Simulation summary

reaction cyclo[C(CH3)N(CH3)SiN(CH3)]* → SiN(C(CH3)(NCH3))(CH3)* on Ru(10-11) by optB88-vdW//rev-vdW-DF2 (remark: the same calculation in rev-vdW-DF2 missed its lab check) → activation energy from the adsorbed reactant 0.18 eV
Al_Si substitutional defect at the (011) twin boundary of MnP-type NiSi, 1.51 solute atoms per nm² by LAK + Landauer transport (remark: the same calculation in r2SCAN missed its lab check on pure metals' clean boundaries; the solute hardly binds there; the solute's site lies off the boundary plane; may not be converged) → solute-induced increase in specific grain boundary resistance 0.24 fΩ m², areal resistance 2.13 fΩ m², mean electron reflection probability 54.4 %, Landauer G/A 0.2553 ×10¹⁵ S/m²
pseudomorphic Ni film on Zn(0001), 2 monolayers by r2SCAN+rVV10 → work function 4.73 eV, shortest interfacial bond length to substrate Zn 2.50 angstrom, Bader partial charge per atom in the first layer -0.05 e, size of the outermost atomic layer's Hirshfeld spin moment, per atom 0.90 μ_B, d-band center (εd) of the topmost layer relative to EF -1.76 eV
TiI4/TiN(100), clean surface, coverage 0.86 per nm², intact by r2SCAN+rVV10 → net atoms-in-molecules (Bader) charge on the adsorbate -0.90 e, work function change upon adsorption 1.59 eV, absolute value of the Hirshfeld magnetic moment on the adsorbate 0.93 μ_B
a 3-atom Ru cluster on bare GaN(10-10), lowest flat-lying form by r2SCAN+rVV10 (remark: the flat form isn't level) → minimum Ru-Ru interatomic distance in the cluster 2.31 angstrom, shortest distance to a surface N atom 2.11 angstrom, cluster net charge from Bader analysis 0.40 e, Hirshfeld-partitioned net spin moment on the supported cluster 5.9 μ_B, adhesion energy relative to the free cluster frozen in its supported geometry (positive = bound) 5.89 eV
V_O + N near the interface of a-HfO2 on a-InGa3Zn2O8, 5.8 Å into the amorphous HfO2 from interface 1 by TASK (remark: one site in one model; includes a wider rearrangement of the stack; the same calculation in HSE06 missed its lab check) → (+4/+2) charge transition level above the VBM of amorphous InGa3Zn2O8 1.44 eV, (+2/-1) charge transition level above the VBM of amorphous InGa3Zn2O8 1.80 eV
Si(100)-(2×1), with one OH and one H on each dimer, and every OH on the same side of the row, C atom (in C2H4O; bonded to 3 H and C) of reacted MeCHO (inserted into a surface Si-Si bond), coverage 0.85 per nm² by r2SCAN ΔSCF on r2SCAN+rVV10 geometries (remark: not checked against measurements; other products may be lower) → core-level C 1s binding-energy shift (relative to C bonded to 3 H and C in gaseous MeCHO) -2.12 eV, initial-state part of the C 1s shift (relative to C bonded to 3 H and C in gaseous MeCHO) -0.30 eV, final-state (screening) part of the C 1s shift (relative to C bonded to 3 H and C in gaseous MeCHO) -1.82 eV
As + Tl system (two neutral atoms in free space), lowest electronic state found, spin-unrestricted by scalar-relativistic r2SCAN → 2M_S at R = 0.35 Å 2, 2M_S at R = 0.45 Å 2, 2M_S at R = 0.5 Å 2, 2M_S at R = 0.6 Å 2, 2M_S at R = 0.7 Å 2, 2M_S at R = 0.8 Å 0.00
gas-phase unimolecular decomposition of the TeHCl cation to TeH + Cl⁺ by ωB97M-V//ωB97X-D3(BJ) (remark: not checked against measurements) → ΔE_diss(0 K) 6.54 eV
V_O + H near the interface of a-Al2O3 on a-InGa3Zn2O8, 1.1 Å into the amorphous InGa3Zn2O8 from interface 1 by HSE (remark: one site in one model; one charge is only metastable; the passivant doesn't stay bonded at the defect; includes a wider rearrangement of the stack; an unsure charge correction; this method missed its lab check) → (+3/+2) charge transition level above the VBM of amorphous InGa3Zn2O8 4.16 eV
amorphous indium zinc oxide (1:2 In:Zn) with one O replaced by F, at an O site originally bonded to Zn at 1.92 Å, Zn at 1.99 Å, Zn at 2.08 Å, In at 2.10 Å by HSE06 (relaxed in HSE06) (remark: a learned potential made the glass; not checked against measurements; one site in one model; a lower form of another sort isn't counted) → O vacancy filling energy relative to ½F2 (q = 0 empty, q = +1 filled, EF at the CBM, negative if exothermic) -3.60 eV, O vacancy filling energy relative to ½F2 (q = +2 empty, q = +1 filled, EF at the CBM, negative if exothermic) -3.37 eV
pseudomorphically strained Nb thin film on an adsorbate-free W-terminated WC(0001) substrate by GGA-PBEsol (remark: the same calculation in r2SCAN+rVV10 missed its lab check on wetting) → energy cost per film atom of growing monolayer 1 from strain-free bulk metal (negative when wetting is favoured) -0.07 eV, layer-resolved formation energy per atom, ML 2, relative to unstrained bulk metal 0.08 eV, layer-resolved formation energy per atom, ML 3, relative to unstrained bulk metal 0.08 eV, energy per unit area to cover the bare substrate with one monolayer taken from the bulk metal -0.14 J m⁻²